Simulation summary

compound & symmetry & case & functional & remark & result \\
\hline
In on Al's site near the interface of Al2O3 on As-terminated In0.5Ga0.5As(001) & - & located 0.4 Å into the amorphous Al₂O₃ film from interface 1, the upper As-terminated (001) In₀.₅Ga₀.₅As surface, bonded to 4 O atoms & DFT-r2SCAN & one site in one model; includes a wider rearrangement of the stack; not converged with the cell's size; the same calculation in HSE06 missed its lab check & U_eff = E(q+1) + E(q−1) − 2E(q) at q = -1 -0.44 eV \\
amorphous Ga-Zn-O with Ga:Zn = 1:1 & - & Ga atom (with a share of the trapped electrons; neighbours O at 1.86, 1.90 and 1.98 Å; nearest metal Zn at 2.44 Å; 3.14 Å from the defect) at an O vacancy holding one H (charge -1; as H on metal; the missing O was bonded to 2 Ga and 1 Zn; nearest metals Zn at 1.7 Å, Ga at 1.9 Å, Zn at 2.5 Å, Zn at 3.0 Å and Ga at 3.1 Å) & HSE06 ΔSCF on r²SCAN geometries & not checked against measurements; a learned potential made the glass; metals trap two of the electrons; includes a lasting rearrangement of the glass; without the cell's charged background, about 0.2 eV higher per unit of positive charge & XPS chemical shift ΔE_b of the Ga 2p level relative to its mean in the defect-free film -0.71 eV \\
Cl substituting for Co at the coincidence interface of B20 CoSi(001) with Ti(0001) & - & substituting for Co 1.5 Å from the interface plane, towards the Ti, one solute atom per 1.15 nm², matched at 6:15 surface cells, rotated by 0°, Ti strained by 3.4% and -0.5% & DFT-r2SCAN & not checked against measurements; an idealized interface, with no sites tried inside the Ti; the partner has distorted; r2SCAN probably overstates its magnetism; the host has moments that may be an artifact; the interface was relaxed in a higher electronic state; an atom of the other material was displaced; the solute relaxes over 1 Å off that site & E_seg vs. substitutional solute in bulk CoSi (E_seg < 0: segregation favored) -7.03 eV \\
surface reaction SiH₂I₂* → SiH₂I* + I* on silicon-terminated NiSi₂(111) precovered with 5.2 CH₂CHCH₂/nm² & - & slab area 1.15 × 10⁻¹⁴ cm² per cell & RPBE//rev-vdW-DF2 & the layer has a lower arrangement that the search missed; the barrier may be too high, as the path starts above the reactants' lowest state; the surface itself rearranges; the layer rearranges into a higher form than its reference, and a lower one may exist; the search may have missed a lower arrangement of the layer; only an estimate, as no saddle converged; it binds differently on the clean surface & difference in gas-referenced transition-state energy between the covered and clean surfaces (covered − clean) 2.29 eV \\
(2×1) Ge(100) with H on every dimer atom, one each, after 6.3 nm⁻² of the H is displaced by Cl & - & removal of one surface atom as GeCl4(g), periodic surface cell, 1.28 nm² in area & rev-vdW-DF2//r²SCAN+rVV10 & not checked against measurements; an upper bound & energy of removal at the most favourable site found, using surface ligands where any are needed 3.66 eV \\
Br-adsorbed InP(110) (θ = 1.4 Br/nm², initially adsorbate-free surface) & - & reaction Br(g) → Br(surface), periodic surface cell, 1.47 nm² in area & HSE06//r²SCAN+rVV10 & r2SCAN+rVV10 missed its lab check on metals & mean reaction energy between zero coverage and this coverage -2.38 eV \\
zinc-blende GaAs & F4̄3m & O incorporated on the As sublattice, charge +1, C3v symmetry, local vibrational mode: the highest of 2, 2-fold degenerate & HSE06 at r²SCAN's lattice & - & harmonic frequency calculated in the 64-atom host supercell with one k-point 394 cm⁻¹ \\
HfZrO₄ & Cmmm & Sr incorporated on the Zr sublattice & DFT-HSE06 & - & d_min(Sr–O), q = +1 2.24 Å; distance of the Sr atom from the lattice site, charge +1 0.45 Å; d_min(Sr–O), q = -2 2.30 Å; distance of the Sr atom from the lattice site, charge -2 0.00 Å \\
H₂O₂-mediated Ge–O bond scission in the SiGe model cluster GeH(SiH₃)₂-OH in water without cleavage of the etchant's O–O bond & - & with 3 extra water molecules treated explicitly, 1 mol L⁻¹ etchant, direct pathway involving no adduct & ωB97M-V/SMD//B3LYP-D4 & this method missed its lab check & ΔE‡_elec(gas) contribution to ΔG‡ (25 °C) 16.7 kJ/mol; solvation part of ΔG_act (continuum model, T = 25 °C) 23.4 kJ/mol; ZPE contribution to ΔG‡ at 25 °C -6.0 kJ/mol; thermal correction to ΔH‡ at 25 °C (ZPE not included) -2.5 kJ/mol; entropy term (-TΔS) of the free energy barrier at 25 °C 56.2 kJ/mol \\
gaseous SiCl2(py) & - & name: dichloro(pyridine)silicon & G0W0@ωB97X-D3(BJ)//ωB97X-D3(BJ) & - & ionisation energy of occupied level 7, counted from the highest, degenerate levels grouped 12.7 eV; ionisation energy of occupied level 8, counted from the highest, degenerate levels grouped 12.9 eV; ionisation energy of occupied level 9, counted from the highest, degenerate levels grouped 14.3 eV; ionisation energy of occupied level 10, counted from the highest, degenerate levels grouped 14.9 eV; ionisation energy of occupied level 11, counted from the highest, degenerate levels grouped 15.2 eV; ionisation energy of occupied level 12, counted from the highest, degenerate levels grouped 16.2 eV \\
intermediate in the aqueous cleavage of the Si-Ge bond of SiH₂(OH)-GeH₃ (a cluster model of SiGe) by water (helped by H₃PO₄) & - & 3 further explicit waters, etchant at 1 mol/L, direct path with no adduct; at this point: with the bond broken and a new group on the center & ωB97M-V/SMD//B3LYP-D4 & - & intrinsic atomic orbital (IAO) charge on the Si center 1.38 e; net atomic charge of the leaving Ge from IAO population analysis -0.32 e \\
Sn at the coincidence interface of Ir(111) with Ta-terminated WC-type TaN(0001) & - & one solute atom per 1.02 nm², matched at 16:13 surface cells, rotated by 13.9°, TaN strained by 2.7% and 2.7% & DFT-r2SCAN & not checked against measurements; an idealized interface, with no sites tried inside the TaN & minimum segregation energy over all sites, relative to a substitutional site in bulk Ir (negative if bound) -0.41 eV \\
Al(CH₃)₃ adsorbate on the aluminum-terminated (110) face of Al₃Ta already covered by 17.2 additional aluminum atoms per square nanometer & - & slab area 1.4 × 10⁻¹⁴ cm² per cell & rev-vdW-DF2 & - & minimum Al-Al bond length between adsorbate and surface 2.96 Å; r_max(Al–C), adsorbate-internal bonds 2.00 Å \\
C & Fd3̄m & Er at a substitutional site, q = +1, n_def = 1 × 10²⁰ cm⁻³, no scattering by free carriers & r²SCAN + T-matrix and Boltzmann transport & this method missed its lab check on dopants that give free carriers; rough, as its electronic state depends on the k-points; its structure depends on the supercell's size & average phonon-defect scattering rate at 4 THz 870 ns⁻¹; average phonon-defect scattering rate at 6 THz 100 ns⁻¹; average phonon-defect scattering rate at 8 THz 62 ns⁻¹; average phonon-defect scattering rate at 12 THz 150 ns⁻¹; average phonon-defect scattering rate at 16 THz 200 ns⁻¹; average phonon-defect scattering rate at 24 THz 170 ns⁻¹ \\
the reaction Al(C2H5)2* → Al(C2H5)* + C2H5* on Al-terminated D023-ZrAl3(110) & - & - & harmonic transition-state theory on rev-vdW-DF2 & this method missed its lab check on barriers; no saddle, as the path falls straight to the products; a reactant or product has no intact minimum & log10 of the site-normalized backward rate constant in s⁻¹ at unit coverages, 300 °C 11.2 \\
HfF4(100) & - & ligand transfer F* + AlCl3 → Cl* + AlFCl2, which hands Cl to a top Hf atom (originally bonded to 6 F), 1.52 nm² cell & RPBE//r²SCAN+rVV10 & not checked against measurements & energy of the lowest-energy bound state located relative to the separated reactants -0.24 eV; reaction energy from the strongest-bound state located to the separated products 0.38 eV \\
the gas-phase dissociative ionization e⁻ + Sc(NH2)(OEt)2 → Sc(NH2)(OEt)⁺ + OEt + 2 e⁻ & - & - & r²SCAN-D4//ωB97X-D3(BJ) & not checked against measurements; a structure keeps a stray imaginary mode & thermochemical onset at 0 K 10.34 eV \\
amorphous In-Ga-O with In:Ga = 1:5 & - & In atom (with a share of the trapped electrons; neighbours O at 2.14, 2.22, 2.23 and 2.31 Å; nearest metal Ga at 2.74 Å; 2.18 Å from the defect) at an O vacancy (charge 0; the missing O was bonded to 1 In and 2 Ga; nearest metals Ga at 1.6 Å, Ga at 2.1 Å, In at 2.2 Å, Ga at 3.0 Å and Ga at 3.3 Å) & DFT-r2SCAN & not checked against measurements; a learned potential made the glass; with the core hole its sign may differ & initial-state ΔBE(In 1s) vs. the In mean in the defect-free film 0.26 eV; defect-induced initial-state shift in the In 1s binding energy of the same atom 0.01 eV \\
aqueous oxidation of the Si-Sb bond of SiF3-SbH2 (a cluster model of antimony-doped silicon) by peracetic acid & - & stepwise oxidation mechanism, 3 additional explicit waters, etchant concentration 1 mol/L & ωB97M-V/C-PCM//B3LYP-D4 & this method missed its lab check & free energy of activation ΔG_act (25 °C, max. rise from reactants or any prior minimum) 67.0 kJ/mol; log10 of the Eyring rate constant per bond (s⁻¹) at 25 °C and 1 M etchant 1.1 \\
wurtzite GaN & - & F incorporated on the N sublattice neighboring Mn incorporated on the Ga sublattice, charge -1, spin 5/2, about C1 symmetry, nucleus: F with 2 Ga at 1.88 to 2.13 Å and 1 Mn at 2.09 Å, part of the defect, 2.09 Å from the atom with the most spin & r²SCAN on HSE06 geometries & - & atomic spin population (Voronoi partitioning) 0.063 electrons \\
the reaction Co(cyclo[CCHCHCHCH])(CO)2* → Co(CO)2* + cyclo[CCHCHCHCH]* on Co/Si-terminated CoSi2(110) & - & - & optB88-vdW//rev-vdW-DF2 & this method puts whole depositions too far uphill & reaction energy with each species adsorbed separately 0.23 eV \\
bare Si0.5Ge0.5(100), with buckled dimers (p(2×2)) & - & F atom (in F5W; bonded to W, and to Si of the surface) of reacted WF6 (split into F5W (on Ge and Si) and F (on Si)), coverage 0.82 per nm² & r²SCAN ΔSCF on r²SCAN+rVV10 geometries & its lab check passed, but had no case like this; one random arrangement of the alloy; other products may be lower; less sure, as electrons probably drifted into a level that the hole pulls down & F 1s BE (vs. E_vac of the adsorbate-free surface, one-point calibration to experiment) 691.07 eV \\
single W adatom on the Mo(110) surface whose outermost layer is one-quarter Ga & - & - & RPBE & not checked against measurements; the added element's arrangement is assumed & lowest hopping diffusion barrier 1.522 eV; exchange-mechanism migration barrier of the adatom at the surface 1.035 eV \\
cubic Sc₂O₃ & Ia3̄ & N incorporated on the O sublattice, net spin moment: 0 μB for charge +1, 1 μB for charge 0 & DD-r²SCAN & - & (1+/0) CTL above the VBM 2.12 eV; (1+/0) CTL below the CBM 4.59 eV \\